{"formula": "hydroxylated hexagonal La2O3(0001), with 10.0 OH per nm²", "case": "reaction MoCl5 → MoCl4* + Cl* at a full inhibitor layer of aniline (bound by aniline + OH* → C6H6N* + H2O; 3.3 per nm²), less one molecule per cell,, 1.20 nm² cell, gas at 10 Pa", "xc": "transition-state theory on HSE06-D3(BJ)//r2SCAN+rVV10", "remark": "not checked against measurements; a product has no bond to the surface, and might desorb; a surface atom is drawn up, over an unknown barrier; from a constrained structure, not a true saddle; other bonds change too; the adsorbed precursor is ionized, so this holds only at about one per cell; the slab has a lower form; the surface has many forms, and lower ones may exist; with estimated vibrations", "log10 of the net rate per site in s⁻¹, ignoring competing reactions (250 °C)": 4.1, "log10 of the net rate per site in s⁻¹, ignoring competing reactions (400 °C)": 4.1, "log10 of the net rate per site in s⁻¹, ignoring competing reactions (550 °C)": 4.0}
{"formula": "bare tungsten(110)", "case": "reaction Si(OH)(OtBu)3 → Si(OtBu)3* + OH* (Si(OH)(OtBu)3 = tris(tert-butoxy)(hydroxy)silane) at a full inhibitor layer of (dimethylamino)trimethylsilane (bound by SiMe3(NMe2) → SiC5H14N* + ½ H2; 2.0 per nm²), less one molecule per cell,, simulation cell cross-section 1.48 nm²", "xc": "optB88-vdW//r2SCAN+rVV10", "remark": "not checked against measurements", "transition-state energy (relative to the separated reactants) [eV]": -0.04, "activation barrier (from the adsorbed state) [eV]": 1.63, "shift of the transition-state energy by the inhibitor (inhibited less uninhibited surface, each at its best site) [eV]": 1.54, "reaction energy (from the separated reactants to the adsorbed products) [eV]": -1.07}
{"formula": "bare ruthenium(0001)", "case": "bis(cyclopentadienyl)nickel adsorbed on a full inhibitor layer of aniline (bound by aniline → C6H6N* + ½ H2; 1.9 per nm²), less one molecule per cell,, simulation cell cross-section 1.57 nm²", "xc": "rev-vdW-DF2//r2SCAN+rVV10", "remark": "not checked against measurements", "molecular adsorption energy (negative if bound) [eV]": -3.22}
{"formula": "bare TiN(100) surface", "case": "reaction PC4H10O3* → C4H8 + PH2O3* at a full inhibitor layer of butylphosphonic acid (bound by BuPO3H2 → PC4H10O3* + ½ H2; 5.6 per nm²), simulation cell cross-section 1.78 nm²", "xc": "optB88-vdW//r2SCAN+rVV10", "remark": "r2SCAN+rVV10 missed its lab check on layers' densities and losses; other bonds change too; the products may lie far above their lowest places", "reaction energy (to the adsorbed products) [eV]": 1.24}
{"formula": "a-SiO2 (4.1 OH/nm²)", "case": "reaction O-H* + Al(iBu)3 → O-Al(iBu)2* + isobutane (Al(iBu)3 = triisobutylaluminium) at a full inhibitor layer of (dimethylamino)trimethylsilane (bound by SiMe3(NMe2) + H* → SiC3H9* + C2H7N; 2.8 per nm²), less one molecule per cell,, simulation cell cross-section 1.45 nm²", "xc": "rev-vdW-DF2//r2SCAN+rVV10", "remark": "not checked against measurements; one patch of a glass that a learned potential made; the slab has a lower form", "transition-state energy (relative to the separated reactants) [eV]": -0.21, "activation barrier (from the adsorbed state) [eV]": 0.68, "shift of the transition-state energy by the inhibitor (inhibited less uninhibited surface, each at its best site) [eV]": 0.72, "reaction energy (from the separated reactants to the adsorbed products) [eV]": -2.53, "reaction energy (from the separated reactants to the separated products) [eV]": -2.20}
{"formula": "disordered RuO2 layer on Ru(0001), with 3.8 OH per nm² (a model of ruthenium's native oxide), carrying the product of O-H* + Mo(NMe2)4 → O-Mo(NMe2)3* + HNMe2", "case": "reaction Mo(NMe2)3* + H2 → MoH(NMe2)2* + HNMe2, supercell area 1.57 nm², p_gas = 10 Pa", "xc": "transition-state theory on rev-vdW-DF2//r2SCAN+rVV10", "remark": "not checked against measurements; its electronic state is in doubt; one patch of a glass that a learned potential made; the precursor's own reaction is doubtful", "Arrhenius activation energy of the reaction from the adsorbed state (250 °C) [eV]": 2.16, "log10 of the rate constant of the reaction from the adsorbed state in s⁻¹ (250 °C)": -10.5, "log10 of the reverse rate constant in s⁻¹ (250 °C)": -0.8, "Arrhenius activation energy of desorption of the gaseous product (250 °C) [eV]": 0.60, "log10 of the rate constant of desorption of the gaseous product in s⁻¹ (250 °C)": 12.1, "log10 of the reaction probability per collision (250 °C)": -21.6}
{"formula": "bare copper(111)", "case": "reaction [C8H17O3P]H* + Hf(NMe2)4 → [C8H17O3P]Hf(NMe2)3* + HNMe2 (Hf(NMe2)4 = tetrakis(dimethylamido)hafnium) at a full inhibitor layer of octylphosphonic acid (bound by OctPO3H2 → PC8H18O3* + ½ H2; 5.4 per nm²), less one molecule per cell,, supercell area 1.48 nm², p_gas = 10 Pa", "xc": "transition-state theory on r2SCAN+rVV10", "remark": "not checked against measurements; from a constrained structure, not a true saddle; the reference layer relaxed to a lower form; with estimated vibrations", "Arrhenius activation energy of the reaction from the adsorbed state (250 °C) [eV]": 3.97, "log10 of the prefactor of the reaction from the adsorbed state in s⁻¹ (250 °C)": 9.9, "log10 of the rate constant of the reaction from the adsorbed state in s⁻¹ (250 °C)": -28.4, "log10 of the reaction probability per collision (250 °C)": -43.4}
{"formula": "amorphous MoO3 with 4.1 OH/nm² (model of the native oxide on Mo)", "case": "reaction Ru(tmm)(CO)3 → Ru(tmm)(CO)2* + CO (Ru(tmm)(CO)3 = tricarbonyl(trimethylenemethane)ruthenium) at a full inhibitor layer of ethanol (bound by EtOH + OH* → C2H5O* + H2O; 3.4 per nm²), less one molecule per cell,, simulation cell cross-section 1.46 nm²", "xc": "r2SCAN+rVV10", "remark": "not checked against measurements; one patch of a glass that a learned potential made", "reaction energy (from the separated reactants to the adsorbed products) [eV]": 0.62, "reaction energy (from the separated reactants to the separated products) [eV]": 0.80}
{"formula": "a-Al2O3 (7.2 OH/nm²)", "case": "reaction C4H10O3P* + H2O → BuPO3H2 + OH* at a full inhibitor layer of butylphosphonic acid (bound by BuPO3H2 + OH* → PC4H10O3* + H2O; 5.4 per nm²), supercell area 1.11 nm², p_gas = 10 Pa", "xc": "transition-state theory on r2SCAN+rVV10", "remark": "this method missed its lab check on layers' densities and losses; an upper limit; one patch of a glass that a learned potential made; other bonds change too; the loss may only thin the layer; the reference surface relaxed to a lower form; the slab has a lower form", "log10 of the net rate per site in s⁻¹, ignoring competing reactions (150 °C)": -9.2, "log10 of the net rate per site in s⁻¹, ignoring competing reactions (250 °C)": -6.0, "log10 of the net rate per site in s⁻¹, ignoring competing reactions (350 °C)": -4.7, "log10 of the net rate per site in s⁻¹, ignoring competing reactions (450 °C)": -4.0}
{"formula": "bare cobalt(0001)", "case": "reaction Ru(tmm)(CO)3 → Ru(tmm)(CO)2* + CO* (Ru(tmm)(CO)3 = tricarbonyl(trimethylenemethane)ruthenium) at a full inhibitor layer of trimethoxy(propyl)silane (bound by Si(nPr)(OMe)3 → SiC6H15O3* + ½ H2; 1.4 per nm²), supercell area 1.47 nm², p_gas = 10 Pa", "xc": "transition-state theory on optB88-vdW//r2SCAN+rVV10", "remark": "not checked against measurements; from a constrained structure, not a true saddle; the inhibitors move aside, over an unknown barrier; the product can fall back, so it assumes a further step that takes 1 s; with estimated vibrations", "log10 of the net rate per site in s⁻¹, ignoring competing reactions (350 °C)": 3.5}
{"formula": "a-HfO2 (6.7 OH/nm²)", "case": "reaction HfCl4 → HfCl3* + Cl* at a full inhibitor layer of isopropanol (bound by iPrOH + OH* → C3H7O* + H2O; 5.0 per nm²), simulation cell cross-section 1.19 nm²", "xc": "rev-vdW-DF2//r2SCAN+rVV10", "remark": "not checked against measurements; includes a rearrangement of the surface; one patch of a glass that a learned potential made; other bonds change too", "reaction energy (from the separated reactants to the adsorbed products) [eV]": -0.58}
{"formula": "Si(100)-2×1:Cl, with a single Cl on every dimer atom", "case": "reaction Cl* + Si3H8 → H* + SiH(SiH3)2Cl, supercell area 1.18 nm², p_gas = 10 Pa", "xc": "transition-state theory on HSE06-D3(BJ)//r2SCAN+rVV10", "remark": "r2SCAN+rVV10 missed its lab check on sticking probabilities; with estimated vibrations", "Arrhenius activation energy of the reaction from the adsorbed state (250 °C) [eV]": 1.57, "log10 of the rate constant of the reaction from the adsorbed state in s⁻¹ (250 °C)": -3.8, "log10 of the reverse rate constant in s⁻¹ (250 °C)": -2.8, "log10 of the reaction probability per collision (250 °C)": -17.0}
{"formula": "bare c-TaN(100) (distorted)", "case": "reaction MoCl5 → MoCl4* + Cl*, supercell area 1.54 nm², p_gas = 10 Pa", "xc": "transition-state theory on optB88-vdW//r2SCAN+rVV10", "remark": "r2SCAN+rVV10 missed its lab check on sticking probabilities; a structure isn't fully relaxed; from a constrained structure, not a true saddle; includes a rearrangement of the surface; its electronic state is in doubt; the ideal slab's distortion is peculiar to this cell; the product can fall back, so it assumes a further step that takes 1 s; with estimated vibrations", "log10 of the net rate per site in s⁻¹, ignoring competing reactions (150 °C)": 2.7, "log10 of the net rate per site in s⁻¹, ignoring competing reactions (250 °C)": 2.3, "log10 of the net rate per site in s⁻¹, ignoring competing reactions (350 °C)": 1.8, "log10 of the net rate per site in s⁻¹, ignoring competing reactions (450 °C)": 1.5}
{"formula": "amorphous Si3N4 with 4.3 NH2 and 4.3 NH per nm², carrying the product of CoCp(CO)2 → Co(C5H5)(CO)* + CO", "case": "reaction Co(C5H5)(CO)* + H2 → Co(C5H5)(CO)(H2) (which leaves the surface, with the co-reactant's H-H bond parted), simulation cell cross-section 1.16 nm²", "xc": "rev-vdW-DF2//r2SCAN+rVV10", "remark": "not checked against measurements; a lower path may exist; a spin crossing wasn't calculated; a structure isn't fully relaxed; its edge-sharing tetrahedra may be unusually reactive; its electronic state is in doubt; one patch of a glass that a learned potential made; the precursor's own reaction is doubtful; the slab has a lower form", "activation barrier (from the adsorbed state) [eV]": 1.14, "transition-state energy (relative to the separated reactants) [eV]": 1.04}
{"formula": "hydroxylated monoclinic ZrO2(-111), with 4.5 bridging OH per nm², carrying the product of Ru(dmbd)(CO)3 → Ru(dmbd)(CO)2* + CO", "case": "reaction Ru(dmbd)(CO)2* + H2 → Ru(dmbd)(CO)(H2)* + CO, supercell area 1.33 nm², p_gas = 10 Pa", "xc": "transition-state theory on rev-vdW-DF2//r2SCAN+rVV10", "remark": "not checked against measurements", "log10 of the net rate per site in s⁻¹, ignoring competing reactions (150 °C)": -15.9, "log10 of the net rate per site in s⁻¹, ignoring competing reactions (250 °C)": -12.2, "log10 of the net rate per site in s⁻¹, ignoring competing reactions (350 °C)": -9.6, "log10 of the net rate per site in s⁻¹, ignoring competing reactions (450 °C)": -7.7}
{"formula": "hydroxylated rutile-type SnO2(110) with 4.7 μ1-OH and 4.7 μ2-OH per nm²", "case": "reaction O-H* + MoO2Cl2 → O-MoOCl2(OH)*, supercell area 1.29 nm², p_gas = 10 Pa", "xc": "transition-state theory on r2SCAN+rVV10", "remark": "this method missed its lab check on sticking probabilities; a lower path may exist; other bonds change too; sensitive to the slab's thickness; with estimated vibrations", "log10 of the prefactor of the reaction from the adsorbed state in s⁻¹ (250 °C)": 12.7, "log10 of the rate constant of the reaction from the adsorbed state in s⁻¹ (250 °C)": 7.9}